Within r2SCAN, Ni7Y3B2 [P6_3/mmc] is found to have a reflectance (450 nm) of 53 %, a reflectance (550 nm) of 53 %, a reflectance (633 nm) of 58 % and a reflectance (650 nm) of 59 %.